Computed values

crystal; symmetry; case; method; result
InF2; C2/c; electrons in the conduction band; r2SCAN + SOC; "Seebeck coefficient α for a doping density of 1e+18/cm³ at 900 K -556 μV/K; Seebeck coefficient α for a doping density of 1e+19/cm³ at 900 K -359 μV/K; Seebeck coefficient α for a doping density of 1e+20/cm³ at 900 K -174 μV/K"
ZnCdO2; Pmn2_1; -; DFT (r2SCAN); "frequency of the strongest IR mode 353 cm^-1; intensity of the strongest IR band 722 km/mol; total IR intensity 2230 km/mol; frequency of the highest polar LO mode 539 cm^-1"